Crystal & Space group & Theory & Near-Fermi-level density of states (DOS, window half-width ≈ 0.4 eV) [states/eV per atom] \\
\hline
HfNi2Si2 & I4/mmm & GGA-PBEsol & 0.558 \\